DFT results

We ran r2SCAN on In4PAsBiSb [Pm] and found that its formation energy per atom is -0.2 eV per atom.

We ran MS0 on orthorhombic Mg4Zn4S3O2SeTe2 [No. 25] (remark: doubtful: it includes the strain energy of another functional's geometry) and found that its formation energy per atom is -1.1 eV per atom.

We ran BEEF-vdW on rhombohedral Ta2RuCoSi2 [No. 166] (remark: doubtful: it includes the strain energy of another functional's geometry) and found that its formation energy per atom is -0.1 eV per atom.

When TiHf2NbC4 [R3m] is calculated with HSE06 (remark: doubtful: it includes the strain energy of another functional's geometry), the formation energy per atom is -1.0 eV per atom.

When rhombohedral CsK3Hf4Te8 [No. 160] is calculated with PET-OMat-S (machine-learned potential), the formation energy per atom is -0.9 eV per atom.

We ran HSE06 on tetragonal CrMnAl [No. 107] (remark: doubtful: it includes the strain energy of another functional's geometry) and found that its formation energy per atom is 0.7 eV per atom.

We ran HSE06 on MgAg2GeSe4 [I-4] (remark: doubtful: it includes the strain energy of another functional's geometry) and found that its formation energy per atom is -0.6 eV per atom.

We ran r2SCAN on orthorhombic WCrB [No. 62] and found that its formation energy per atom is -0.3 eV per atom.

When monoclinic KTcO3 [No. 11] is calculated with BEEF-vdW (remark: doubtful: it includes the strain energy of another functional's geometry), the formation energy per atom is -1.7 eV per atom.

We ran HSE06 on hexagonal Mg2Cu3Si [No. 194] (remark: doubtful: it includes the strain energy of another functional's geometry) and found that its formation energy per atom is -0.2 eV per atom.

When orthorhombic Co2Cu5 [No. 71] is calculated with LDA (remark: doubtful: it includes the strain energy of another functional's geometry), the formation energy per atom is 0.2 eV per atom.

When orthorhombic Cd5S2Te3 [No. 44] is calculated with PBEsol, the formation energy per atom is -0.5 eV per atom.